Relaxed structures from a DFT study of these cases:
- H2 adsorbed on amorphous WO3 with 4.1 OH per nm² (a model of tungsten's native oxide), carrying the product of O-H* + Ru(acac)2(CO)2 → O-Ru(acac)(CO)2* + Hacac
- the reaction Ru(acac)(CO)2* + H2 → RuH(CO)2* + Hacac on amorphous WO3 with 4.1 OH per nm² (a model of tungsten's native oxide), carrying the product of O-H* + Ru(acac)2(CO)2 → O-Ru(acac)(CO)2* + Hacac

They can include metastable forms and reference structures, such as a clean host or a free molecule. Learned potentials proposed many of the starting structures, and made any amorphous part.

A slab (C7H12O79RuW24), relaxed in r2SCAN+rVV10 with the first 41 atoms held:
123
Lattice="13 0 0 -6.5 11.2583 0 0 0 30" pbc="T T F"
O 9.265 6.312 6
O 4.03 7.802 6.834
O 5.082 1.396 6.901
O 6.802 7.093 6.996
W 8.525 6.497 7.505
O 9.619 2.319 7.848
W 5.19 7.299 7.954
O -4.59 11.031 8.09
O 8.461 4.839 8.161
O -3.351 7.589 8.39
W 5.209 1.922 8.495
O -0.436 8.037 8.542
O 4.078 3.421 8.591
O 6.772 2.964 8.651
O 0 2.267 8.779
O 4.562 5.848 8.786
O 1.914 5.646 9.039
W 8.707 3.062 9.056
O 5.324 8.605 9.173
O 6.236 0.538 9.312
O -2.498 9.728 9.434
O 3.776 1.086 9.534
O 7.17 6.813 9.628
W -1.751 8.041 9.59
W 3.144 4.679 9.686
W -3.952 10.958 9.659
O -5.116 9.355 10.006
O -2.032 6.262 10.066
O 8.383 1.628 10.191
O 9.856 3.882 10.182
O 2.038 3.284 10.321
W 0.402 2.379 10.408
O 1.269 0.734 10.642
W 6.707 8.163 10.662
O -0.513 4.042 10.75
W 7.045 0.512 11.014
O 11.819 1.503 11.228
O 2.555 7.682 11.188
O 1.342 10.29 11.179
O 3.686 5.254 11.292
O -0.996 8.367 11.286
O 5.692 9.845 11.314
W -1.932 4.934 11.454
O 5.277 7.308 11.646
O 5.38 0.181 11.743
O -3.5 10.42 11.781
O 9.235 5.721 12.036
O 7.755 7.884 12.194
W 5.125 11.236 12.229
O -1.004 6.109 12.437
W 3.57 7.033 12.372
O 7.241 1.686 12.5
O 3.266 1.719 12.624
O 3.478 10.928 12.748
O 10.638 3.737 12.779
W 3.886 0.171 12.947
O 0.667 2.84 12.863
W -0.727 8.169 13.176
O 2.376 5.988 13.434
W 8.733 6.798 13.366
O -2.715 7.68 13.418
O 0.987 8.682 13.421
O 3.555 8.437 13.598
O -1.398 9.701 13.656
O 6.143 11.22 13.66
O 4.661 5.881 14.124
O 7.25 5.881 14.062
O 5.321 0.928 14.228
W 6.812 1.91 14.317
O 8.632 2.9 14.324
O 7.967 0.027 14.402
O 6.083 3.488 14.383
W 0.744 3.252 14.547
W 2.429 9.795 14.454
O -3.713 10.949 14.52
O 10.946 1.761 14.667
W 10.165 3.713 14.706
O 9.697 5.459 14.654
O 2.599 3.492 14.806
O -0.906 4.047 14.796
O -0.6 7.148 14.817
O 8.209 8.222 14.832
H -1.418 6.667 15.02
W 3.085 5.352 15.123
H 0.464 5.827 15.27
O 4.005 10.465 15.32
O 0.436 1.772 15.507
O 1.085 5.082 15.465
W 6.084 5.476 15.501
W -4.644 9.821 15.6
W 11.783 0.512 15.664
O 1.841 9.142 15.958
O 6.726 10.48 16.107
O 7.137 1.798 16.213
O 4.469 4.682 16.213
O 2.829 6.736 16.173
O 6.115 6.964 16.318
H 7.665 1.077 16.572
H 7.327 3.545 16.633
O 10.14 3.484 16.554
O 7.207 4.519 16.624
O -3.74 9.601 17.022
H 10.554 2.765 17.067
O 11.347 1.044 17.236
C 0.209 7.254 17.515
O -0.838 6.814 17.636
Ru 1.959 7.931 17.606
O 3.862 8.7 17.856
H 6.738 8.562 18.201
H 5.831 10.043 18.548
C 4.706 8.232 18.683
C 5.976 9.007 18.845
O 2.299 6.447 18.929
C 1.34 9.14 18.86
C 4.558 7.05 19.427
H 3.493 4.114 19.505
C 3.441 6.229 19.475
O 0.971 9.905 19.628
H 6.336 8.954 19.872
H 5.412 6.743 20.014
C 3.493 4.934 20.228
H 2.601 4.825 20.844
H 4.386 4.857 20.843

A slab (C7H14O79RuW24), relaxed in r2SCAN+rVV10 with the first 41 atoms held:
125
Lattice="13 0 0 -6.5 11.2583 0 0 0 30" pbc="T T F"
O 9.265 6.312 6
O 4.03 7.802 6.834
O 5.082 1.396 6.901
O 6.802 7.093 6.996
W 8.525 6.497 7.505
O 9.619 2.319 7.848
W 5.19 7.299 7.954
O -4.59 11.031 8.09
O 8.461 4.839 8.161
O -3.351 7.589 8.39
W 5.209 1.922 8.495
O -0.436 8.037 8.542
O 4.078 3.421 8.591
O 6.772 2.964 8.651
O 0 2.267 8.779
O 4.562 5.848 8.786
O 1.914 5.646 9.039
W 8.707 3.062 9.056
O 5.324 8.605 9.173
O 6.236 0.538 9.312
O -2.498 9.728 9.434
O 3.776 1.086 9.534
O 7.17 6.813 9.628
W -1.751 8.041 9.59
W 3.144 4.679 9.686
W -3.952 10.958 9.659
O -5.116 9.355 10.006
O -2.032 6.262 10.066
O 8.383 1.628 10.191
O 9.856 3.882 10.182
O 2.038 3.284 10.321
W 0.402 2.379 10.408
O 1.269 0.734 10.642
W 6.707 8.163 10.662
O -0.513 4.042 10.75
W 7.045 0.512 11.014
O 11.819 1.503 11.228
O 2.555 7.682 11.188
O 1.342 10.29 11.179
O 3.686 5.254 11.292
O -0.996 8.367 11.286
O 5.693 9.843 11.312
W -1.932 4.933 11.453
O 5.276 7.31 11.649
O 5.378 0.182 11.743
O -3.501 10.418 11.78
O 9.235 5.717 12.035
O 7.755 7.882 12.194
W 5.124 11.234 12.228
O -1.004 6.108 12.436
W 3.57 7.036 12.374
O 7.244 1.68 12.504
O 3.263 1.716 12.628
O 3.48 10.93 12.742
O 10.64 3.735 12.779
W 3.886 0.168 12.947
O 0.666 2.838 12.86
W -0.732 8.164 13.176
O 2.373 5.98 13.424
W 8.732 6.794 13.364
O -2.716 7.677 13.415
O 0.982 8.673 13.435
O 3.544 8.434 13.609
O -1.4 9.698 13.654
O 6.138 11.212 13.665
O 4.659 5.877 14.114
O 7.248 5.877 14.056
O 5.32 0.924 14.231
W 6.807 1.911 14.318
O 8.631 2.897 14.322
O 7.966 0.016 14.411
O 6.076 3.487 14.372
W 0.745 3.245 14.544
W 2.412 9.779 14.485
O -3.713 10.941 14.52
O 10.943 1.751 14.668
W 10.163 3.707 14.705
O 9.697 5.454 14.653
O 2.599 3.487 14.805
O -0.908 4.035 14.801
O -0.609 7.141 14.817
O 8.214 8.211 14.836
H -1.427 6.66 15.018
W 3.082 5.348 15.111
H 0.46 5.822 15.256
O 3.993 10.458 15.338
O 0.441 1.761 15.497
O 1.083 5.08 15.454
W 6.08 5.477 15.495
W -4.641 9.812 15.601
W 11.786 0.502 15.656
O 1.808 9.137 15.987
O 2.827 6.742 16.148
O 6.726 10.466 16.104
O 7.132 1.813 16.21
O 4.465 4.685 16.208
O 6.111 6.967 16.308
H 7.708 1.14 16.592
H 7.314 3.542 16.62
O 10.135 3.475 16.553
O 7.201 4.519 16.618
O -3.739 9.597 17.025
H 10.568 2.768 17.068
O 11.377 1.042 17.234
C 0.199 7.162 17.503
O -0.842 6.704 17.616
Ru 1.933 7.876 17.612
H 9.13 0.327 17.929
O 3.813 8.688 17.882
H 6.711 8.574 18.214
H 8.499 0.467 18.301
H 5.774 10.037 18.562
C 4.681 8.204 18.675
O 2.317 6.352 18.877
C 1.269 8.983 18.935
C 5.935 9.002 18.853
H 3.576 4.028 19.327
C 3.473 6.139 19.395
C 4.57 6.988 19.368
O 0.857 9.648 19.772
H 5.44 6.675 19.927
H 6.287 8.947 19.882
C 3.569 4.813 20.087
H 2.691 4.655 20.713
H 4.474 4.731 20.683

A slab (C7H14O79RuW24), relaxed in r2SCAN+rVV10 with the first 41 atoms held:
125
Lattice="13 0 0 -6.5 11.2583 0 0 0 30" pbc="T T F"
O 9.265 6.312 6
O 4.03 7.802 6.834
O 5.082 1.396 6.901
O 6.802 7.093 6.996
W 8.525 6.497 7.505
O 9.619 2.319 7.848
W 5.19 7.299 7.954
O -4.59 11.031 8.09
O 8.461 4.839 8.161
O -3.351 7.589 8.39
W 5.209 1.922 8.495
O -0.436 8.037 8.542
O 4.078 3.421 8.591
O 6.772 2.964 8.651
O 0 2.267 8.779
O 4.562 5.848 8.786
O 1.914 5.646 9.039
W 8.707 3.062 9.056
O 5.324 8.605 9.173
O 6.236 0.538 9.312
O -2.498 9.728 9.434
O 3.776 1.086 9.534
O 7.17 6.813 9.628
W -1.751 8.041 9.59
W 3.144 4.679 9.686
W -3.952 10.958 9.659
O -5.116 9.355 10.006
O -2.032 6.262 10.066
O 8.383 1.628 10.191
O 9.856 3.882 10.182
O 2.038 3.284 10.321
W 0.402 2.379 10.408
O 1.269 0.734 10.642
W 6.707 8.163 10.662
O -0.513 4.042 10.75
W 7.045 0.512 11.014
O 11.819 1.503 11.228
O 2.555 7.682 11.188
O 1.342 10.29 11.179
O 3.686 5.254 11.292
O -0.996 8.367 11.286
O 5.695 9.843 11.314
W -1.932 4.933 11.454
O 5.276 7.308 11.647
O 5.379 0.181 11.743
O -3.501 10.42 11.78
O 9.235 5.72 12.036
O 7.754 7.882 12.194
W 5.126 11.235 12.228
O -1.005 6.109 12.437
W 3.57 7.033 12.372
O 7.241 1.685 12.501
O 3.266 1.718 12.626
O 3.48 10.931 12.741
O 10.638 3.736 12.779
W 3.886 0.169 12.947
O 0.666 2.839 12.865
W -0.73 8.166 13.176
O 2.376 5.985 13.432
W 8.732 6.796 13.366
O -2.716 7.679 13.418
O 0.985 8.677 13.425
O 3.551 8.436 13.601
O -1.399 9.7 13.655
O 6.14 11.219 13.663
O 4.661 5.878 14.122
O 7.249 5.879 14.061
O 5.321 0.926 14.229
W 6.811 1.909 14.317
O 8.631 2.899 14.323
O 7.967 0.021 14.402
O 6.081 3.487 14.384
W 0.743 3.25 14.549
W 2.423 9.788 14.464
O -3.714 10.947 14.52
O 10.943 1.758 14.67
W 10.163 3.711 14.707
O 9.696 5.457 14.654
O 2.598 3.49 14.809
O -0.908 4.044 14.798
O -0.603 7.146 14.818
O 8.208 8.219 14.832
H -1.422 6.666 15.022
W 3.084 5.35 15.12
H 0.462 5.826 15.266
O 4.001 10.461 15.322
O 0.434 1.77 15.508
O 1.084 5.082 15.462
W 6.082 5.475 15.501
W -4.646 9.819 15.599
W 11.781 0.509 15.664
O 1.83 9.14 15.968
O 6.724 10.477 16.107
O 7.138 1.796 16.213
O 4.468 4.683 16.213
O 2.829 6.737 16.166
O 6.114 6.964 16.317
H 7.664 1.075 16.573
H 7.327 3.545 16.633
O 10.137 3.483 16.555
O 7.206 4.519 16.625
O -3.742 9.6 17.022
H 10.552 2.765 17.069
O 11.347 1.039 17.237
C 0.211 7.233 17.517
O -0.835 6.788 17.63
Ru 1.958 7.917 17.61
O 3.856 8.696 17.86
H 6.738 8.574 18.203
H 5.818 10.046 18.552
C 4.708 8.226 18.678
C 5.971 9.011 18.846
O 2.315 6.421 18.916
C 1.335 9.117 18.872
C 4.573 7.033 19.407
H 3.518 4.089 19.452
C 3.464 6.203 19.451
O 0.966 9.881 19.641
H 6.329 8.957 19.874
H 5.433 6.726 19.985
C 3.529 4.899 20.186
H 0.409 6.684 20.617
H 2.648 4.781 20.817
H 4.432 4.816 20.785
H -0.144 6.977 21.018

A slab (C7H12O79RuW24), relaxed in r2SCAN+rVV10 with the first 41 atoms held:
123
Lattice="13 0 0 -6.5 11.2583 0 0 0 30" pbc="T T F"
O 9.265 6.312 6
O 4.03 7.802 6.834
O 5.082 1.396 6.901
O 6.802 7.093 6.996
W 8.525 6.497 7.505
O 9.619 2.319 7.848
W 5.19 7.299 7.954
O -4.59 11.031 8.09
O 8.461 4.839 8.161
O -3.351 7.589 8.39
W 5.209 1.922 8.495
O -0.436 8.037 8.542
O 4.078 3.421 8.591
O 6.772 2.964 8.651
O 0 2.267 8.779
O 4.562 5.848 8.786
O 1.914 5.646 9.039
W 8.707 3.062 9.056
O 5.324 8.605 9.173
O 6.236 0.538 9.312
O -2.498 9.728 9.434
O 3.776 1.086 9.534
O 7.17 6.813 9.628
W -1.751 8.041 9.59
W 3.144 4.679 9.686
W -3.952 10.958 9.659
O -5.116 9.355 10.006
O -2.032 6.262 10.066
O 8.383 1.628 10.191
O 9.856 3.882 10.182
O 2.038 3.284 10.321
W 0.402 2.379 10.408
O 1.269 0.734 10.642
W 6.707 8.163 10.662
O -0.513 4.042 10.75
W 7.045 0.512 11.014
O 11.819 1.503 11.228
O 2.555 7.682 11.188
O 1.342 10.29 11.179
O 3.686 5.254 11.292
O -0.996 8.367 11.286
O 5.702 9.833 11.32
W -1.935 4.93 11.45
O 5.281 7.297 11.643
O 5.377 0.177 11.744
O -3.503 10.411 11.779
O 9.23 5.716 12.046
O 7.752 7.881 12.2
W 5.142 11.236 12.229
O -1.016 6.109 12.44
W 3.577 7.043 12.372
O 7.239 1.677 12.504
O 3.261 1.707 12.629
O 3.491 10.968 12.702
O 10.636 3.732 12.774
W 3.884 0.159 12.948
O 0.669 2.836 12.853
W -0.737 8.156 13.177
O 2.397 5.99 13.447
W 8.723 6.796 13.37
O -2.729 7.679 13.432
O 0.979 8.662 13.383
O 3.57 8.443 13.59
O -1.399 9.691 13.66
O 6.132 11.208 13.69
O 4.674 5.87 14.141
O 7.253 5.881 14.087
O 5.311 0.918 14.236
W 6.815 1.877 14.326
O 8.636 2.888 14.329
O 7.955 0.019 14.408
O 6.11 3.469 14.396
W 0.74 3.252 14.536
W 2.386 9.756 14.466
O -3.73 10.935 14.516
O 10.938 1.753 14.667
W 10.164 3.702 14.7
O 9.705 5.45 14.665
O 2.604 3.474 14.817
O -0.905 4.046 14.789
O -0.609 7.135 14.826
O 8.187 8.221 14.846
H -1.41 6.605 14.971
W 3.104 5.319 15.117
H 0.485 5.857 15.24
O 1.095 5.094 15.414
O 3.975 10.452 15.353
O 0.429 1.776 15.495
W 6.096 5.44 15.524
W -4.658 9.82 15.611
W 11.761 0.492 15.658
O 1.778 9.06 15.886
O 6.718 10.484 16.145
O 7.146 1.777 16.223
O 4.496 4.61 16.19
O 2.879 6.655 16.26
O 6.078 6.908 16.385
H 7.628 1.024 16.581
H 7.364 3.516 16.634
O 10.159 3.483 16.562
O 7.238 4.49 16.638
H 10.521 2.694 17.015
O -3.726 9.601 17.017
O 11.352 1.072 17.227
H -1.654 7.761 17.288
H -2.359 6.143 17.605
H 1.868 2.392 17.861
C -1.672 6.909 17.965
C -0.289 6.354 18.136
O 0.616 7.266 18.06
O 2.248 4.865 18.249
Ru 2.546 6.874 18.272
C 2.966 8.716 18.275
O 3.221 9.825 18.349
H 0.168 2.361 18.407
C 1.107 4.306 18.386
H -1.015 4.396 18.417
C -0.113 4.99 18.359
C 1.142 2.821 18.554
H -2.034 7.271 18.931
H 1.495 2.596 19.564
C 2.425 6.925 20.119
O 2.359 6.938 21.262

A slab (C2H6O77RuW24), relaxed in r2SCAN+rVV10 with the first 41 atoms held:
110
Lattice="13 0 0 -6.5 11.2583 0 0 0 30" pbc="T T F"
O 9.265 6.312 6
O 4.03 7.802 6.834
O 5.082 1.396 6.901
O 6.802 7.093 6.996
W 8.525 6.497 7.505
O 9.619 2.319 7.848
W 5.19 7.299 7.954
O -4.59 11.031 8.09
O 8.461 4.839 8.161
O -3.351 7.589 8.39
W 5.209 1.922 8.495
O -0.436 8.037 8.542
O 4.078 3.421 8.591
O 6.772 2.964 8.651
O 0 2.267 8.779
O 4.562 5.848 8.786
O 1.914 5.646 9.039
W 8.707 3.062 9.056
O 5.324 8.605 9.173
O 6.236 0.538 9.312
O -2.498 9.728 9.434
O 3.776 1.086 9.534
O 7.17 6.813 9.628
W -1.751 8.041 9.59
W 3.144 4.679 9.686
W -3.952 10.958 9.659
O -5.116 9.355 10.006
O -2.032 6.262 10.066
O 8.383 1.628 10.191
O 9.856 3.882 10.182
O 2.038 3.284 10.321
W 0.402 2.379 10.408
O 1.269 0.734 10.642
W 6.707 8.163 10.662
O -0.513 4.042 10.75
W 7.045 0.512 11.014
O 11.819 1.503 11.228
O 2.555 7.682 11.188
O 1.342 10.29 11.179
O 3.686 5.254 11.292
O -0.996 8.367 11.286
O 5.696 9.85 11.301
W -1.934 4.934 11.455
O 5.383 0.152 11.743
O 5.282 7.312 11.651
O -3.502 10.409 11.773
O 9.251 5.743 12.041
O 7.778 7.883 12.185
W 5.137 11.234 12.227
W 3.568 7.031 12.37
O 7.19 1.725 12.474
O -1.006 6.107 12.467
O 3.271 1.714 12.591
O 3.483 10.931 12.722
O 0.664 2.771 12.812
O 10.613 3.728 12.755
W 3.88 0.168 12.939
W -0.727 8.151 13.173
O 2.342 5.991 13.402
W 8.726 6.796 13.384
O 0.976 8.678 13.354
O -2.692 7.629 13.535
O 3.545 8.449 13.578
O -1.41 9.676 13.643
O 6.14 11.177 13.671
O 4.618 5.914 14.121
O 7.227 5.893 14.056
O 5.305 0.918 14.219
O 7.968 0.059 14.33
W 6.781 1.931 14.302
O 8.613 2.867 14.306
O 6.039 3.501 14.382
W 2.429 9.83 14.402
W 0.735 3.186 14.498
O -3.744 10.952 14.497
O 10.933 1.717 14.647
O 2.586 3.482 14.739
W 10.146 3.679 14.692
O -0.923 3.975 14.737
O 9.653 5.409 14.656
O 8.163 8.235 14.8
O -0.489 7.222 14.942
W 3.021 5.353 15.097
H 0.384 5.713 15.229
H -1.343 6.881 15.245
O 3.967 10.445 15.346
O 1.028 4.989 15.409
O 0.435 1.726 15.487
W 6.037 5.52 15.494
W -4.675 9.825 15.586
W 11.77 0.492 15.675
O 1.725 9.145 15.834
O 2.573 6.725 16.105
O 6.699 10.465 16.144
O 7.102 1.8 16.192
O 4.4 4.766 16.22
O 6.093 7.011 16.294
O 10.135 3.465 16.537
H 7.614 1.08 16.573
H 7.249 3.57 16.637
O 7.14 4.544 16.619
Ru 0.948 7.689 17.017
O -3.729 9.577 16.97
H 10.546 2.753 17.065
O 11.329 1.062 17.227
C -0.315 8.757 17.84
C 0.338 6.248 17.999
H 1.847 7.991 18.245
O -1.036 9.45 18.395
O -0.024 5.35 18.612
